DFT results

- interstitial O near the a-HfO₂/a-InGaZnO₄ interface, 0.8 Å into the amorphous InGaZnO4 from interface 2, bonded to 1 Hf + 1 In + 1 O at charge +1, bonded to 1 Ga + 2 Hf at charge -2: HSE (remark: one site in one model; includes a wider rearrangement of the stack; the defect moves or rebonds away from this site; not converged with the cell's size; its depth differs with its charge; this method missed its lab check) effective correlation energy U (charge -1) -1.91 eV
- O vacancy near the interface of HfO₂/SiO₂ on the Si(001) substrate, a-HfO₂ region, 0.9 Å from interface 3 (second interface of SiO₂ with HfO₂), 2-fold Hf, 1-fold Si coordinated: r²SCAN (remark: one site in one model; includes a wider rearrangement of the stack; its rebonding leaves an atom further out short of a bond; not converged with the cell's size; a lower structure may be missing; the same calculation in HSE06 missed its lab check) effective correlation energy U (charge +1) -2.04 eV
- interstitial H near the interface of orthorhombic Hf0.5Zr0.5O2(100) on amorphous Al2O3, 6.5 Å into the orthorhombic Hf0.5Zr0.5O2 from interface 1, bonded to 1 O at charge +1, bonded to 1 Hf + 1 Zr at charge -1: r²SCAN (remark: one site in one model; the H stays a proton, with its electrons on the stack's own atoms; its depth differs with its charge; the same calculation in HSE06 missed its lab check) effective correlation energy U (charge 0) -2.53 eV
- Si vacancy near the interface of a pseudomorphic Ge layer grown on Si(001), depth 7.5 Å in Si (interface 1), site coordinated by 4 Si: HSE (remark: one site in one model; this method missed its lab check) effective correlation energy U (charge -1) 0.11 eV
- oxygen vacancy near the a-La₂O₃/a-SiO₂ interface, interface 1, depth 4.9 Å into a-La₂O₃, 4 lanthanum neighbors: HISS (remark: one site in one model; includes a wider rearrangement of the stack; the carrier is trapped on other atoms nearby; not converged with the cell's size; the same calculation in HSE06 missed its lab check) effective correlation energy U (charge 0) 0.39 eV, effective correlation energy U (charge -1) 0.23 eV
- an N vacancy near the interface of Si3N4 on GaN(1-100), 1.3 Å into the amorphous Si3N4 from interface 2, at a site bonded to 3 Si: TASK (remark: one site in one model; the defect moves or rebonds away from this site; not converged with the cell's size; the same calculation in HSE06 missed its lab check) effective correlation energy U (charge +2) -0.24 eV, effective correlation energy U (charge +1) 2.41 eV
- Si vacancy near the 4H-SiC/nitrided SiO₂ interface, polar faces, 5.8 Å into the 4H-SiC from interface 1, the Si face, (0001), of 4H-SiC against nitrided SiO2, at a site bonded to 4 C: HISS (remark: one site in one model; the defect moves or rebonds away from this site; the same calculation in HSE06 missed its lab check) effective correlation energy U (charge -1) 0.48 eV
- a Ga vacancy near the interface of pseudomorphic Al0.25Ga0.75N on GaN(0001), 6.2 Å into the GaN from interface 1, the Ga face, (0001), of GaN against Al0.25Ga0.75N, at a site bonded to 4 N: HISS (remark: one site in one model; the defect moves or rebonds away from this site; a broken-symmetry spin state; the same calculation in HSE06 missed its lab check) effective correlation energy U (charge +2) -1.03 eV, effective correlation energy U (charge +1) 1.02 eV
- interstitial In near the a-HfO₂/a-In₃GaZn₂O₈ interface, 0.5 Å deep in a-HfO₂ from interface 1, 5 O bonded in charge state +3, 5 O + 1 Zn bonded in charge state +1: HSE (remark: one site in one model; includes a wider rearrangement of the stack; the defect moves or rebonds away from this site; not converged with the cell's size; this method missed its lab check) effective correlation energy U (charge +2) -1.81 eV
- Au on Si's site near the interface of pseudomorphic Si0.75Ge0.25 on Si(001), 2.1 Å from the interface 1 plane, in Si₀.₇₅Ge₀.₂₅, coordinated to 4 Si: HISS (remark: one site in one model) effective correlation energy U (charge 0) 0.35 eV, effective correlation energy U (charge -1) 0.62 eV
- N_O defect near the interface between amorphous HfO₂ and the amorphous InGa₃Zn₂O₈ beneath it, z = 2.3 Å into a-InGa₃Zn₂O₈ (z = 0 at interface 1), bonding neighbors: 2 Ga, 1 In: HSE (remark: one site in one model; includes a wider rearrangement of the stack; not converged with the cell's size; this method missed its lab check) effective correlation energy U (charge +2) -0.41 eV, effective correlation energy U (charge +1) 0.24 eV, effective correlation energy U (charge 0) 0.22 eV
- N on O's site near the interface of monoclinic HfO2(001) on amorphous SiO2, depth 0.5 Å in m-HfO₂ (from interface 2), site coordinated by 2 Hf and 1 Si: HSE (remark: one site in one model; involves a charge at which the stack's own anions bond to each other; this method missed its lab check) effective correlation energy U (charge +1) 0.10 eV, effective correlation energy U (charge 0) 1.10 eV
- interstitial H near the a-Y₂O₃/a-SiO₂ interface, 5.6 Å into amorphous Y₂O₃ from interface 2, bonded to 1 O + 1 Y at charge +1 and to 4 Y at charge -2: TASK (remark: one site in one model; the H stays a proton, with its electrons on the stack's own atoms; its depth differs with its charge; the same calculation in HSE06 missed its lab check) effective correlation energy U (charge 0) -2.51 eV, effective correlation energy U (charge -1) 4.21 eV
- interstitial O near the interface of Hf₀.₅Zr₀.₅O₂/SiO₂ on Si(001), interface 1: SiO₂/top Si(001) face, depth into amorphous SiO₂: 0.9 Å, bonded neighbors: 2 Si (charge +1), 2 Si (charge -2): HISS (remark: one site in one model; its rebonding leaves an atom further out short of a bond; the defect moves or rebonds away from this site; not converged with the cell's size; its depth differs with its charge; the same calculation in HSE06 missed its lab check) effective correlation energy U (charge -1) -2.19 eV
- vacancy on the Ga site near the interface of Al₂O₃ and In₀.₅Ga₀.₅As (110), distance into In₀.₅Ga₀.₅As from interface 1 of 5.0 Å, interface 1 being the upper (110) face of In₀.₅Ga₀.₅As against Al₂O₃, neighbours 4 As: TASK (remark: one site in one model; the defect moves or rebonds away from this site; not converged with the cell's size; the same calculation in HSE06 missed its lab check) effective correlation energy U (charge 0) -0.19 eV, effective correlation energy U (charge -1) -0.31 eV
- H_i near the a-HfO₂/1L-WSe₂ interface, 0.3 Å deep on the ML WSe₂ side of interface 1, +1 charge state bonded to 1 O, -1 charge state bonded to 1 Hf: TASK (remark: one site in one model; the same calculation in HSE06 missed its lab check) effective correlation energy U (charge 0) -3.15 eV
- O interstitial near where Al₂SiO₅ meets the (0001) face of GaN, GaN(0001̄) N-face/amorphous Al₂SiO₅, interface 2, 1.3 Å into the Al₂SiO₅, bonds to 2 Al + 1 Si (q = +2), to 3 Al (q = -2): HSE (remark: one site in one model; includes a wider rearrangement of the stack; the defect moves or rebonds away from this site; its depth differs with its charge; this method missed its lab check) effective correlation energy U (charge -1) -2.06 eV
- interstitial H near the HfO₂/Ga-terminated GaAs(001) interface, 0.1 Å into the GaAs from interface 2, the lower cation-terminated (001) face of GaAs against HfO2, bonded to 1 O at charge +1, bonded to 1 Ga + 1 Hf at charge -1: TASK (remark: one site in one model; the H stays a proton, with its electrons on the stack's own atoms; the same calculation in HSE06 missed its lab check) effective correlation energy U (charge 0) -0.47 eV
- an Al vacancy near the interface of SiO2 on the polar faces of Al0.25Ga0.75N, 5.9 Å into the Al0.25Ga0.75N from interface 1, the metal face, (0001), of Al0.25Ga0.75N against SiO2, at a site bonded to 4 N: HISS (remark: one site in one model; the defect moves or rebonds away from this site; not converged with the cell's size; an unsure charge correction; a broken-symmetry spin state; the same calculation in HSE06 missed its lab check) effective correlation energy U (charge +2) -0.29 eV
- interstitial O near the a-Al₂O₃/a-In₃GaZn₂O₈ interface, d = 3.4 Å from interface 2 (a-In₃GaZn₂O₈ side), In_1O_1Zn_1 neighbour shell at q = 0, In_1Zn_2 at q = -2: HISS (remark: one site in one model; the defect moves or rebonds away from this site; not converged with the cell's size; its depth differs with its charge; the same calculation in HSE06 missed its lab check) effective correlation energy U (charge -1) -1.17 eV
- N on O's site near the interface of SiO2 on Si(001), 0.5 Å into the amorphous SiO2 from interface 2, at a site bonded to 2 Si: r²SCAN (remark: one site in one model; includes a wider rearrangement of the stack; the same calculation in HSE06 missed its lab check) effective correlation energy U (charge 0) 1.34 eV
- Ga vacancy near the SiO₂ interface on both polar faces of GaN, 3.9 Å into GaN from interface 2, N-face GaN (0001̄) / SiO₂, 4-fold N coordination: HISS (remark: one site in one model; not converged with the cell's size; an unsure charge correction; the same calculation in HSE06 missed its lab check) effective correlation energy U (charge -2) 0.22 eV
- interstitial O near the a-Al₂O₃/a-SiO₂ interface, on the a-Al₂O₃ side, 0.9 Å from interface 2, bonds to Al: 4 at charge +2, 4 at charge -2: HISS (remark: one site in one model; the defect moves or rebonds away from this site; a charge may be bound only by the small cell; the same calculation in HSE06 missed its lab check) effective correlation energy U (charge -1) -0.78 eV
- V_As near the interface of coherently strained In₀.₅Al₀.₅As on In₀.₅Ga₀.₅As(001), d_int = 3.7 Å in In₀.₅Ga₀.₅As (interface #1), 1NN shell: 2 Ga, 2 In: HISS (remark: one site in one model; not converged with the cell's size; the same calculation in HSE06 missed its lab check) effective correlation energy U (charge 0) -0.02 eV, effective correlation energy U (charge -1) 0.46 eV